Relaxed structures from a DFT study of interstitial H near the interface of amorphous La2O3 on amorphous SiO2

They can include metastable forms and reference structures, such as a clean host or a free molecule. Learned potentials proposed many of the starting structures, and made any amorphous part.

A periodic cell (HLa36O124Si35, charge +1), relaxed in r2SCAN:
196
Lattice="11 0 0 0 11 0 0 0 26.0342" pbc="T T T"
Si 1.329 3.921 0.047
La 4.872 10.451 0.093
O 5.681 8.101 0.237
O 0.915 8.231 0.356
La 1.304 0.895 0.487
O 7.369 10.865 0.579
O 9.939 0.452 0.798
La 8.67 3.002 0.768
O 2.682 3.37 0.832
O 0.073 3.295 0.85
La 10.289 6.462 0.913
O 2.975 10.458 1.095
La 2.782 7.027 1.389
O 6.102 3.275 1.548
O 8.759 4.985 2.183
O 5.353 10.545 2.444
La 7.233 8.978 2.468
O 0.878 6.09 2.586
O 9.501 8.291 2.566
O 8.588 2.046 2.838
La 6.464 5.312 2.843
O 1.272 0.952 2.92
O 4.097 5.726 2.906
La 10.035 0.045 3.281
La 2.712 3.818 3.333
La 6.342 1.513 3.441
O 2.695 8.285 3.392
La 3.1 10.615 3.492
O 6.395 7.487 4.035
O 4.059 2.189 4.075
La 9.639 3.902 4.205
La 0.197 7.576 4.219
O 7.895 10.279 4.341
O 6.974 4.024 4.587
O 0.99 3.641 4.879
O 0.337 9.855 4.898
O 10.091 1.649 5.034
La 4.008 7.146 4.958
O 3.583 4.912 5.588
O 10.009 5.785 5.625
O 6.275 1.383 5.78
La 1.21 1.485 5.8
O 3.003 10.682 5.978
O 1.812 7.344 6.089
La 7.416 8.537 6.078
La 5.32 3.461 6.206
La 8.443 1.005 6.474
La 1.437 5.106 6.763
O 5.261 8.168 6.85
La 1.312 9.419 7.068
O 8.725 3.088 7.592
O 10.591 0.174 7.72
O 1.5 2.768 7.729
O 7.383 10.292 7.654
La 4.859 10.562 7.675
La 8.802 5.595 7.763
O 8.883 7.919 7.794
O 6.265 4.939 8.065
O 5.013 2.011 8.313
O 10.912 5.219 8.603
O 2.797 9.946 8.663
O 2.906 5.386 8.844
La 4.841 6.784 9.016
La 10.563 2.786 9.188
La 9.309 9.812 9.163
La 7.009 2.954 9.285
La 3.162 2.935 9.392
O 5.187 9.116 9.781
O 8.867 1.34 10.053
O 8.579 4.519 10.141
La 1.175 6.073 10.43
O 0.17 8.572 10.523
O 1.142 3.674 10.75
O 2.616 1.213 10.935
La 2.83 9.799 10.88
O 6.138 6.554 11.112
O 3.202 7.272 11.104
O 8.514 9.806 11.426
O 4.183 3.802 11.538
O 6.541 2.412 11.611
La 6.371 8.848 11.656
La 8.044 5.328 12.128
La 8.523 1.117 12.245
Si 5.39 3.174 12.444
O 4.827 10.531 12.412
La 1.991 2.583 12.583
O 10.685 6.24 12.671
La 10.305 8.738 12.651
La 4.268 6.101 12.75
O 0.025 1.409 13.026
O 1.589 9.65 13.118
O 8.889 3.347 13.246
O 6.002 4.438 13.241
O 1.991 5.058 13.221
O 8.198 7.581 13.341
O 4.607 2.074 13.411
Si 4.747 0.463 13.699
Si 0.608 5.607 13.842
O 5.687 7.71 13.893
O 9.519 10.654 14.064
O 3.377 0.171 14.526
Si 10.623 0.748 14.461
Si 2.085 10.174 14.545
O 6.136 0.304 14.576
Si 7.148 7.731 14.57
Si 9.51 3.464 14.715
O 10.818 4.453 14.694
O 0.982 6.802 14.949
O 0.908 0.084 15.245
O 9.987 2.02 15.32
O 2.537 8.88 15.444
O 7.396 9.114 15.4
O 3.571 6.336 15.452
O 8.344 4.078 15.69
O 7.442 6.565 15.675
Si 2.259 7.337 15.768
Si 6.719 10.487 15.857
O 5.712 4.723 16.244
Si 7.317 5.126 16.355
Si 4.316 5.42 16.61
O 7.787 0.39 16.684
O 5.454 10.189 16.835
O 3.177 4.304 17.013
O 2.118 7.254 17.396
O 1.017 2.816 17.685
O 7.734 5.188 17.944
O 4.544 6.4 17.882
Si 8.286 1.132 18.012
O 9.913 1.241 18.107
O 7.67 2.62 18.15
Si 2.408 3.463 18.119
Si 3.382 7.409 18.411
Si 5.204 9.865 18.385
O 3.926 8.898 18.54
Si 10.795 2.431 18.712
O 3.398 2.451 18.817
Si 8.261 3.958 18.85
O 9.909 3.804 18.853
O 6.539 9.174 19.024
O 4.84 0.243 19.162
H 0.783 4.807 19.153
O 1.734 4.63 19.321
O 7.83 0.388 19.36
Si 3.801 1.244 19.844
O 2.921 6.891 19.858
Si 7.583 9.944 20.007
O 0.458 2.125 20.162
O 9.033 9.247 20.233
O 2.467 0.456 20.289
O 7.794 4.084 20.381
Si 2.484 5.561 20.603
O 3.676 4.567 20.916
Si 1.145 0.967 21.1
O 4.488 2.024 21.082
O 0.277 8.194 21.219
O 0.056 10.796 21.193
Si 10.223 9.423 21.341
O 6.783 10.149 21.384
Si 4.417 3.448 21.842
O 1.446 5.942 21.76
Si 7.483 3.846 21.946
O 5.878 3.976 22.18
O 2.812 8.091 22.243
Si 1.282 7.517 22.297
O 7.964 2.372 22.441
O 1.68 1.57 22.497
O 8.16 5.013 22.804
O 9.502 9.434 22.768
Si 6.254 10.117 22.881
O 4.697 9.714 23.047
O 3.561 3.32 23.2
Si 3.832 8.397 23.453
O 6.331 0.582 23.558
O 7.117 9.058 23.739
Si 2.475 2.198 23.783
O 4.868 7.215 23.789
O 0.772 7.794 23.787
Si 7.516 1.677 23.857
O 8.936 7.152 24.01
Si 8.696 8.727 23.957
Si 8.276 5.685 24.275
O 8.752 0.875 24.549
O 1.372 3.025 24.645
O 0.929 10.374 24.73
O 3.362 1.327 24.803
O 3.005 8.698 24.823
O 6.945 2.764 24.866
O 6.812 5.941 24.958
Si 1.303 8.866 24.977
O 9.184 4.917 25.311
Si 5.483 6.834 25.279
O 9.132 9.332 25.384
La 4.844 3.511 25.765
O 1.334 5.497 25.901
Si 8.799 10.865 25.875
O 4.481 5.789 25.983

A periodic cell (HLa36O124Si35, charge +1), relaxed in r2SCAN:
196
Lattice="11 0 0 0 11 0 0 0 26.0342" pbc="T T T"
Si 1.348 3.89 0.072
La 4.893 10.437 0.07
O 5.702 8.088 0.251
O 0.932 8.197 0.33
La 1.329 0.857 0.481
O 7.397 10.837 0.558
O 9.961 0.439 0.799
La 8.701 2.986 0.765
O 2.72 3.344 0.827
O 0.102 3.297 0.92
La 10.32 6.442 0.9
O 3.003 10.423 1.09
La 2.804 7.029 1.373
O 6.106 3.264 1.533
O 8.771 4.982 2.171
O 5.382 10.549 2.432
La 7.253 8.974 2.459
O 0.896 6.088 2.583
O 9.528 8.309 2.575
O 8.601 2.034 2.838
La 6.473 5.303 2.819
O 1.296 0.917 2.929
O 4.112 5.732 2.905
La 10.052 0.031 3.279
La 2.735 3.822 3.312
La 6.356 1.518 3.433
O 2.7 8.281 3.389
La 3.138 10.602 3.479
O 6.412 7.484 4.028
O 4.07 2.197 4.089
La 9.671 3.899 4.179
La 0.217 7.575 4.214
O 7.908 10.28 4.345
O 6.978 4.008 4.568
O 1.018 3.641 4.863
O 0.327 9.85 4.928
O 10.12 1.653 5.027
La 4.025 7.149 4.951
O 3.603 4.921 5.59
O 10.033 5.773 5.615
O 6.275 1.368 5.787
La 1.245 1.487 5.772
O 3.027 10.665 5.96
O 1.829 7.35 6.1
La 7.431 8.535 6.069
La 5.33 3.456 6.192
La 8.458 1 6.451
La 1.459 5.103 6.75
O 5.276 8.168 6.849
La 1.326 9.428 7.067
O 8.741 3.077 7.59
La 4.876 10.579 7.648
O 10.594 0.197 7.744
O 1.539 2.761 7.716
La 8.825 5.589 7.745
O 7.402 10.295 7.651
O 8.897 7.915 7.787
O 6.28 4.944 8.06
O 5.028 2.017 8.318
O 10.931 5.202 8.588
O 2.803 10.018 8.659
O 2.921 5.385 8.848
La 4.855 6.779 8.995
La 10.589 2.755 9.159
La 9.316 9.813 9.158
La 7.028 2.959 9.274
La 3.181 2.942 9.398
O 5.182 9.118 9.773
O 8.875 1.353 10.069
O 8.598 4.537 10.127
La 1.167 6.064 10.417
O 0.15 8.559 10.514
O 1.153 3.664 10.741
La 2.864 9.82 10.865
O 2.648 1.229 10.956
O 6.141 6.558 11.109
O 3.192 7.286 11.099
O 8.52 9.814 11.432
O 6.575 2.502 11.62
O 4.191 3.836 11.574
La 6.38 8.856 11.632
La 8.051 5.338 12.099
La 8.521 1.132 12.25
O 4.881 10.573 12.382
Si 5.411 3.221 12.473
La 2.004 2.592 12.591
La 10.314 8.744 12.644
La 4.245 6.126 12.738
O 10.656 6.237 12.655
O 10.998 1.464 13.028
O 1.587 9.689 13.083
O 1.957 5.059 13.221
O 8.827 3.373 13.311
O 6.008 4.484 13.292
O 4.654 2.096 13.425
O 8.197 7.584 13.378
Si 4.78 0.48 13.685
Si 0.58 5.625 13.838
O 5.668 7.755 13.881
O 9.529 10.67 14.065
O 3.398 0.18 14.484
Si 10.627 0.772 14.459
Si 2.095 10.198 14.511
O 6.16 0.297 14.574
Si 7.119 7.758 14.568
Si 9.507 3.471 14.747
O 10.768 4.505 14.723
O 0.962 6.846 14.911
O 0.93 0.118 15.215
O 9.993 2.034 15.339
O 3.548 6.345 15.407
O 2.541 8.898 15.399
O 7.373 9.099 15.46
O 7.357 6.548 15.68
Si 2.246 7.361 15.738
O 8.333 4.053 15.792
Si 6.728 10.506 15.876
O 5.621 4.66 16.202
Si 7.186 5.068 16.202
Si 4.214 5.388 16.578
O 7.83 0.404 16.667
O 3.094 4.291 16.95
O 5.474 10.276 16.878
O 2.127 7.273 17.358
O 0.978 2.865 17.739
O 4.538 6.368 17.839
Si 8.287 1.133 18.016
O 7.558 5.167 17.971
O 9.887 1.335 18.139
O 7.567 2.604 18.156
Si 2.379 3.532 18.19
H 7.108 5.894 18.433
Si 3.375 7.399 18.396
Si 5.199 9.886 18.413
O 3.952 8.882 18.481
O 3.422 2.399 18.661
Si 10.778 2.529 18.768
O 9.771 3.83 18.913
Si 8.171 3.855 18.95
O 6.542 9.158 19.026
O 4.827 0.219 19.251
O 7.825 0.374 19.35
O 1.938 4.559 19.372
Si 3.769 1.299 19.798
O 2.932 6.92 19.843
Si 7.595 9.929 20.008
O 0.37 2.18 20.235
O 9.041 9.225 20.22
O 2.421 0.536 20.261
O 7.588 4.106 20.409
Si 2.512 5.527 20.537
O 4.422 2.133 21.028
Si 1.105 1.001 21.099
O 3.838 4.777 21.065
O 0.316 8.204 21.197
O 0.036 10.805 21.161
Si 10.249 9.411 21.322
O 6.804 10.125 21.388
O 1.488 5.941 21.726
Si 4.384 3.507 21.882
Si 7.437 3.824 22.02
O 2.85 8.104 22.234
Si 1.328 7.492 22.255
O 8.012 2.365 22.442
O 5.864 3.873 22.376
O 1.639 1.532 22.526
O 8.152 5.018 22.799
O 9.525 9.413 22.75
Si 6.285 10.1 22.891
O 4.733 9.703 23.082
O 3.483 3.323 23.208
Si 3.86 8.376 23.451
O 6.37 0.571 23.551
O 7.155 9.044 23.747
Si 2.446 2.171 23.791
O 4.906 7.201 23.797
O 0.808 7.774 23.752
Si 7.564 1.652 23.857
Si 8.736 8.711 23.95
O 8.974 7.135 24.01
Si 8.306 5.676 24.279
O 8.8 0.842 24.535
O 1.339 2.96 24.694
O 0.955 10.347 24.732
O 3.368 1.311 24.797
O 3.031 8.667 24.825
O 7.005 2.734 24.88
Si 1.325 8.832 24.948
O 6.853 5.937 24.983
O 9.222 4.889 25.295
Si 5.512 6.822 25.287
O 9.178 9.31 25.379
La 4.87 3.492 25.721
O 1.362 5.465 25.911
Si 8.833 10.841 25.867
O 4.517 5.769 25.99

A periodic cell (HLa36O124Si35, net moment 1 μB), relaxed in r2SCAN:
196
Lattice="11 0 0 0 11 0 0 0 26.0342" pbc="T T T"
Si 1.357 3.884 0.07
La 4.89 10.437 0.058
O 5.74 8.085 0.247
O 0.95 8.19 0.322
La 1.322 0.845 0.453
O 7.39 10.845 0.573
O 9.954 0.438 0.798
La 8.696 2.976 0.772
O 2.724 3.343 0.835
O 0.108 3.27 0.898
La 10.314 6.443 0.892
O 3 10.423 1.079
La 2.799 7.027 1.386
O 6.103 3.275 1.541
O 8.774 4.981 2.182
O 5.367 10.557 2.429
La 7.24 8.983 2.458
O 0.89 6.097 2.583
O 9.512 8.301 2.562
O 8.586 2.039 2.85
La 6.457 5.321 2.797
O 1.28 0.917 2.905
O 4.095 5.723 2.925
La 10.042 0.044 3.28
La 2.701 3.821 3.321
La 6.334 1.529 3.427
O 2.701 8.288 3.392
La 3.113 10.614 3.48
O 6.385 7.497 4.026
O 4.046 2.199 4.083
La 9.624 3.908 4.209
La 0.189 7.577 4.21
O 7.893 10.282 4.346
O 6.957 4.045 4.558
O 0.982 3.648 4.875
O 0.319 9.848 4.908
O 10.099 1.652 5.032
La 4.001 7.146 4.962
O 3.56 4.918 5.601
O 10.006 5.795 5.623
O 6.277 1.408 5.77
La 1.213 1.5 5.805
O 2.991 10.69 5.968
O 1.802 7.355 6.092
La 7.39 8.559 6.071
La 5.309 3.479 6.187
La 8.441 1.014 6.467
La 1.418 5.121 6.766
O 5.234 8.192 6.852
La 1.291 9.43 7.065
O 8.712 3.114 7.566
O 7.356 10.315 7.649
O 10.569 0.175 7.713
O 1.471 2.787 7.736
La 4.833 10.583 7.677
La 8.784 5.62 7.757
O 8.86 7.94 7.779
O 6.247 4.969 8.052
O 4.978 2.042 8.296
O 10.89 5.25 8.606
O 2.755 10.02 8.666
O 2.881 5.417 8.852
La 4.815 6.811 9.031
La 10.535 2.826 9.197
La 9.283 9.828 9.162
La 6.986 2.98 9.259
La 3.134 2.96 9.402
O 5.138 9.159 9.782
O 8.833 1.376 10.037
O 8.551 4.541 10.126
La 1.147 6.105 10.449
O 0.108 8.587 10.505
O 1.108 3.705 10.751
La 2.808 9.851 10.884
O 2.593 1.259 10.955
O 6.109 6.605 11.098
O 3.17 7.312 11.12
O 8.464 9.846 11.412
O 4.123 3.854 11.537
O 6.477 2.445 11.57
La 6.329 8.889 11.669
La 8.011 5.381 12.118
La 8.47 1.171 12.232
Si 5.346 3.221 12.419
O 4.8 10.584 12.424
La 1.952 2.634 12.607
La 10.248 8.778 12.649
O 10.63 6.293 12.662
La 4.219 6.143 12.787
O 10.974 1.465 13.002
O 1.511 9.724 13.075
O 8.815 3.4 13.236
O 5.975 4.489 13.191
O 1.925 5.116 13.206
O 8.142 7.625 13.345
O 4.576 2.131 13.401
Si 4.691 0.52 13.709
Si 0.547 5.666 13.848
O 5.636 7.764 13.884
O 9.455 10.71 14.021
Si 10.554 0.805 14.434
O 3.279 0.258 14.474
Si 2.012 10.229 14.508
O 6.035 0.355 14.636
Si 7.093 7.784 14.582
Si 9.429 3.527 14.716
O 10.747 4.503 14.671
O 0.916 6.867 14.944
O 0.826 0.119 15.222
O 9.903 2.068 15.28
O 3.475 6.353 15.437
O 2.499 8.927 15.363
O 7.35 9.184 15.377
O 8.263 4.154 15.674
O 7.363 6.622 15.686
Si 2.208 7.397 15.764
Si 6.649 10.528 15.899
O 5.607 4.766 16.128
Si 7.194 5.168 16.344
Si 4.218 5.42 16.603
O 7.69 0.45 16.724
O 5.406 10.146 16.874
O 3.142 4.287 17.028
O 2.105 7.401 17.383
O 1.123 2.667 17.598
O 4.494 6.429 17.84
O 9.955 1.149 17.907
O 7.475 5.199 17.947
Si 8.349 1.174 18.008
O 7.809 2.675 18.168
Si 2.393 3.464 18.203
Si 0.456 1.404 18.407
Si 3.352 7.426 18.438
Si 5.246 9.853 18.449
O 3.986 8.878 18.672
O 3.437 2.37 18.784
O 9.783 4.381 18.849
Si 8.197 4.082 18.877
O 6.638 9.207 19.019
O 4.963 0.247 19.226
O 7.954 0.428 19.382
O 1.838 4.454 19.38
H 10.376 4.109 19.552
O 2.832 6.845 19.827
Si 3.905 1.266 19.87
O 0.533 1.831 20.023
Si 7.684 9.977 20.002
O 9.125 9.26 20.232
O 2.666 0.391 20.439
O 7.649 4.059 20.405
Si 2.469 5.435 20.509
O 3.819 4.699 20.996
Si 1.26 0.852 21.124
O 4.577 2.109 21.084
O 0.292 8.05 21.219
O 0.242 10.63 21.302
Si 10.307 9.324 21.358
O 6.887 10.154 21.392
O 1.504 5.83 21.762
Si 4.447 3.514 21.876
Si 7.466 3.832 21.985
O 2.858 8.02 22.228
Si 1.343 7.388 22.266
O 5.897 3.964 22.383
O 1.663 1.58 22.508
O 7.976 2.357 22.464
O 8.21 4.992 22.813
O 9.552 9.344 22.773
Si 6.308 10.077 22.866
O 4.755 9.652 23.007
O 3.541 3.328 23.209
Si 3.877 8.343 23.424
O 6.358 0.529 23.579
O 7.16 9.012 23.735
Si 2.481 2.192 23.777
O 4.917 7.175 23.81
O 0.84 7.716 23.765
Si 7.538 1.636 23.863
Si 8.736 8.683 23.971
O 8.979 7.11 24.091
Si 8.312 5.639 24.292
O 8.787 0.834 24.537
O 1.374 2.98 24.68
O 0.955 10.319 24.713
O 3.377 1.309 24.79
O 3.054 8.675 24.798
O 6.978 2.696 24.911
Si 1.345 8.808 24.931
O 6.848 5.89 24.988
O 9.22 4.857 25.321
Si 5.529 6.812 25.297
O 9.161 9.308 25.396
La 4.872 3.503 25.718
O 1.362 5.461 25.924
Si 8.821 10.84 25.87
O 4.53 5.781 26.03

A periodic cell (HLa36O124Si35, net moment 1 μB), relaxed in r2SCAN:
196
Lattice="11 0 0 0 11 0 0 0 26.0342" pbc="T T T"
Si 1.353 3.888 0.066
La 4.894 10.439 0.067
O 5.715 8.087 0.265
O 0.932 8.193 0.339
La 1.33 0.859 0.473
O 7.401 10.826 0.572
O 9.964 0.429 0.807
La 8.704 2.982 0.763
O 2.722 3.345 0.826
O 0.106 3.291 0.911
La 10.314 6.438 0.893
O 3.007 10.436 1.092
La 2.8 7.024 1.38
O 6.091 3.262 1.53
O 8.769 4.977 2.172
O 5.378 10.551 2.437
La 7.245 8.975 2.463
O 0.893 6.089 2.581
O 9.517 8.295 2.569
O 8.593 2.035 2.839
La 6.454 5.31 2.787
O 1.289 0.92 2.928
O 4.096 5.722 2.919
La 10.046 0.032 3.281
La 2.714 3.812 3.315
La 6.344 1.529 3.424
O 2.707 8.282 3.39
La 3.13 10.606 3.485
O 6.394 7.481 4.025
O 4.05 2.183 4.084
La 9.635 3.901 4.198
La 0.201 7.568 4.211
O 7.908 10.267 4.355
O 6.955 4.03 4.546
O 0.993 3.643 4.866
O 0.325 9.841 4.914
O 10.105 1.646 5.029
La 4.013 7.137 4.957
O 3.579 4.908 5.594
O 10.008 5.781 5.62
O 6.294 1.399 5.766
La 1.228 1.487 5.782
O 3.007 10.673 5.973
O 1.813 7.342 6.091
La 7.416 8.53 6.071
La 5.327 3.467 6.192
La 8.452 0.992 6.464
La 1.439 5.103 6.76
O 5.26 8.17 6.851
La 1.309 9.418 7.069
O 8.731 3.088 7.575
O 7.378 10.289 7.646
O 10.591 0.171 7.728
O 1.504 2.763 7.72
La 4.859 10.556 7.677
La 8.806 5.595 7.765
O 8.885 7.918 7.789
O 6.27 4.945 8.053
O 5.01 2.013 8.301
O 10.915 5.216 8.601
O 2.791 9.966 8.665
O 2.906 5.387 8.845
La 4.84 6.786 9.03
La 10.564 2.778 9.18
La 9.306 9.808 9.167
La 7.012 2.954 9.27
La 3.161 2.934 9.392
O 5.177 9.126 9.786
O 8.859 1.346 10.046
O 8.573 4.522 10.132
La 1.171 6.068 10.439
O 0.142 8.564 10.51
O 1.138 3.663 10.739
O 2.625 1.221 10.941
La 2.847 9.813 10.884
O 6.138 6.569 11.101
O 3.197 7.276 11.113
O 8.505 9.813 11.422
O 4.161 3.816 11.534
O 6.521 2.421 11.584
La 6.37 8.852 11.672
La 8.041 5.346 12.125
La 8.506 1.134 12.245
Si 5.38 3.189 12.427
O 4.847 10.552 12.419
La 1.984 2.59 12.594
O 10.653 6.247 12.643
La 10.294 8.747 12.653
La 4.249 6.108 12.777
O 0 1.44 13.01
O 1.568 9.695 13.08
O 8.844 3.361 13.249
O 5.998 4.457 13.208
O 1.95 5.069 13.194
O 4.61 2.094 13.403
O 8.186 7.6 13.358
Si 4.75 0.485 13.707
Si 0.572 5.625 13.828
O 5.678 7.715 13.885
O 9.505 10.674 14.04
Si 10.601 0.775 14.448
O 3.356 0.201 14.494
Si 2.067 10.2 14.515
O 6.123 0.332 14.602
Si 7.13 7.742 14.589
Si 9.466 3.486 14.723
O 10.769 4.482 14.677
O 0.949 6.842 14.903
O 0.89 0.106 15.216
O 9.956 2.038 15.301
O 3.527 6.351 15.415
O 2.523 8.897 15.384
O 7.357 9.133 15.409
O 8.298 4.093 15.695
O 7.418 6.575 15.687
Si 2.229 7.359 15.744
Si 6.713 10.518 15.89
O 5.652 4.747 16.184
Si 7.249 5.13 16.362
Si 4.241 5.409 16.592
O 7.818 0.395 16.69
O 3.116 4.296 16.949
O 5.457 10.255 16.88
O 2.085 7.311 17.36
O 0.972 2.885 17.732
O 4.484 6.4 17.851
Si 8.287 1.151 18.032
O 7.606 5.165 17.959
O 9.897 1.328 18.128
O 7.57 2.596 18.169
Si 2.381 3.536 18.175
Si 3.338 7.422 18.402
Si 5.188 9.883 18.422
O 3.916 8.907 18.503
O 3.407 2.381 18.639
H 10.471 6.673 18.712
Si 10.758 2.547 18.759
O 9.764 3.826 18.916
Si 8.141 3.943 18.878
O 6.526 9.167 19.039
O 4.832 0.228 19.253
O 7.85 0.361 19.364
O 1.964 4.55 19.38
Si 3.765 1.303 19.787
O 2.877 6.944 19.849
Si 7.595 9.921 20.008
O 0.38 2.177 20.219
O 9.04 9.213 20.24
O 2.429 0.527 20.268
O 7.61 4.06 20.401
Si 2.511 5.535 20.537
O 4.402 2.156 21.014
Si 1.104 1.004 21.085
O 3.846 4.814 21.088
O 0.325 8.209 21.212
O 0.038 10.805 21.172
Si 10.25 9.411 21.326
O 6.811 10.12 21.4
O 1.488 5.933 21.739
Si 4.394 3.525 21.873
Si 7.45 3.812 21.983
Si 1.332 7.483 22.26
O 2.856 8.095 22.252
O 5.876 3.854 22.382
O 1.638 1.536 22.52
O 8.017 2.358 22.464
O 8.151 5 22.804
O 9.539 9.407 22.766
Si 6.295 10.088 22.897
O 4.742 9.69 23.108
O 3.492 3.328 23.205
Si 3.865 8.364 23.467
O 6.376 0.554 23.574
Si 2.451 2.176 23.776
O 4.905 7.186 23.821
O 0.816 7.764 23.763
O 7.161 9.028 23.755
Si 7.565 1.647 23.864
O 8.982 7.123 24.025
Si 8.744 8.699 23.954
Si 8.309 5.659 24.273
O 8.802 0.839 24.551
O 1.347 2.964 24.688
O 0.959 10.338 24.741
O 3.368 1.313 24.79
O 3.035 8.659 24.842
O 7.001 2.711 24.906
O 6.863 5.93 24.997
Si 1.328 8.823 24.954
O 9.224 4.877 25.297
Si 5.526 6.817 25.305
O 9.178 9.301 25.388
La 4.87 3.488 25.698
O 1.365 5.464 25.912
Si 8.835 10.831 25.874
O 4.539 5.766 26.026

A periodic cell (HLa36O124Si35, charge -1), relaxed in r2SCAN:
196
Lattice="11 0 0 0 11 0 0 0 26.0342" pbc="T T T"
La 4.915 10.401 0.04
Si 1.37 3.825 0.059
O 5.719 8.029 0.276
O 0.953 8.119 0.317
La 1.345 0.796 0.446
O 7.421 10.766 0.558
O 9.975 0.378 0.802
La 8.727 2.922 0.753
O 2.752 3.306 0.811
O 0.129 3.25 0.933
La 10.333 6.372 0.852
O 3.032 10.391 1.08
La 2.813 6.983 1.365
O 6.082 3.232 1.506
O 8.786 4.944 2.156
O 5.396 10.53 2.431
La 7.259 8.95 2.458
O 0.904 6.052 2.561
O 9.534 8.288 2.574
La 6.455 5.28 2.733
O 8.598 2.001 2.843
O 1.303 0.878 2.911
O 4.105 5.691 2.92
La 10.06 0.004 3.279
La 2.719 3.779 3.29
La 6.344 1.515 3.412
O 2.717 8.251 3.379
La 3.141 10.579 3.473
O 6.4 7.457 4.019
O 4.05 2.16 4.083
La 9.642 3.883 4.184
La 0.216 7.547 4.185
O 7.918 10.245 4.362
O 6.955 4.018 4.511
O 1.005 3.625 4.857
La 4.029 7.113 4.948
O 0.34 9.813 4.909
O 10.124 1.628 5.023
O 3.584 4.892 5.598
O 10.023 5.765 5.609
O 6.31 1.398 5.761
La 1.241 1.48 5.793
O 3.013 10.666 5.967
O 1.825 7.329 6.081
La 7.419 8.528 6.069
La 5.343 3.469 6.178
La 8.469 0.987 6.461
La 1.445 5.098 6.753
O 5.259 8.176 6.852
La 1.321 9.402 7.064
O 8.748 3.092 7.557
O 7.381 10.291 7.643
O 10.598 0.143 7.712
O 1.499 2.768 7.731
La 4.864 10.566 7.672
La 8.818 5.599 7.756
O 8.89 7.919 7.786
O 6.285 4.956 8.041
O 5.007 2.027 8.287
O 10.927 5.238 8.601
O 2.792 9.986 8.668
O 2.919 5.415 8.846
La 4.853 6.812 9.044
La 10.566 2.813 9.208
La 9.319 9.81 9.174
La 7.023 2.96 9.254
La 3.169 2.961 9.397
O 5.178 9.165 9.796
O 8.859 1.366 10.043
O 8.592 4.519 10.117
La 1.182 6.103 10.446
O 0.134 8.574 10.508
O 1.153 3.694 10.74
O 2.644 1.255 10.949
La 2.898 9.863 10.893
O 6.163 6.614 11.084
O 3.214 7.3 11.132
O 8.523 9.841 11.43
O 6.492 2.429 11.545
O 4.133 3.845 11.547
La 6.393 8.882 11.691
La 8.061 5.397 12.112
La 8.492 1.172 12.254
Si 5.379 3.219 12.405
O 4.926 10.617 12.438
La 1.992 2.627 12.611
O 10.633 6.283 12.604
La 10.311 8.788 12.67
La 4.251 6.139 12.81
O 10.966 1.532 12.965
O 6.022 4.504 13.132
O 1.601 9.78 13.062
O 1.904 5.104 13.209
O 8.779 3.41 13.257
O 4.636 2.141 13.419
O 8.194 7.647 13.382
Si 4.821 0.535 13.741
Si 0.521 5.674 13.825
O 5.686 7.763 13.884
O 9.55 10.721 14.023
Si 10.607 0.867 14.421
O 3.431 0.207 14.516
Si 2.089 10.282 14.507
O 6.205 0.42 14.625
Si 7.133 7.8 14.616
Si 9.394 3.548 14.742
O 10.676 4.572 14.675
O 0.867 6.927 14.872
O 0.941 0.259 15.153
O 9.928 2.102 15.269
O 3.419 6.419 15.349
O 2.433 8.969 15.404
O 7.371 9.199 15.414
O 8.21 4.136 15.705
O 7.385 6.625 15.711
Si 2.146 7.426 15.738
O 5.534 4.821 15.918
Si 6.813 10.619 15.934
Si 7.103 5.156 16.314
Si 4.147 5.416 16.474
O 7.957 0.447 16.717
O 3.082 4.249 16.789
O 5.543 10.387 16.914
O 2.051 7.346 17.356
O 4.436 6.375 17.744
O 0.926 3.061 17.842
O 7.169 5.118 17.934
Si 8.358 1.266 18.091
Si 2.433 3.496 18.091
O 9.87 1.714 18.249
O 7.324 2.529 18.22
Si 3.356 7.437 18.346
O 3.406 2.228 18.4
O 3.975 8.91 18.377
Si 5.229 9.919 18.423
O 9.394 4.054 18.804
Si 7.82 3.942 18.859
O 6.551 9.173 19.038
Si 10.733 3.037 19.055
O 4.831 0.2 19.328
O 7.962 0.33 19.361
O 2.52 4.507 19.351
Si 3.732 1.324 19.697
H 0.285 4.183 19.843
O 2.974 6.997 19.83
Si 7.655 9.907 19.987
O 2.409 0.581 20.235
O 9.064 9.132 20.23
O 0.174 2.022 20.359
O 7.315 4.017 20.421
Si 2.729 5.559 20.533
O 4.329 2.308 20.858
Si 1.061 0.938 21.087
O 0.294 8.028 21.204
O 0.169 10.6 21.217
O 4.058 4.998 21.275
Si 10.28 9.284 21.314
O 6.879 10.094 21.398
O 1.623 5.869 21.696
Si 4.385 3.547 21.884
Si 7.372 3.745 22
Si 1.369 7.392 22.232
O 2.866 8.081 22.241
O 8.036 2.323 22.468
O 1.637 1.382 22.56
O 5.84 3.664 22.568
O 8.08 4.958 22.792
O 9.558 9.294 22.757
Si 6.331 10.04 22.878
O 4.776 9.645 23.091
O 3.399 3.296 23.151
Si 3.887 8.327 23.446
O 6.401 0.499 23.578
O 0.858 7.675 23.747
Si 2.436 2.105 23.752
O 4.924 7.148 23.819
O 7.176 8.973 23.756
Si 7.597 1.589 23.857
Si 8.755 8.627 23.951
O 8.976 7.048 24.062
Si 8.291 5.586 24.265
O 8.835 0.767 24.532
O 1.337 2.87 24.707
O 0.963 10.263 24.748
O 3.404 1.292 24.779
O 3.06 8.619 24.83
O 7.046 2.622 24.942
Si 1.349 8.748 24.928
O 6.855 5.856 25.022
O 9.219 4.792 25.273
Si 5.524 6.767 25.305
O 9.197 9.236 25.384
La 4.894 3.44 25.62
O 1.368 5.401 25.892
Si 8.856 10.769 25.859
O 4.528 5.717 26.016
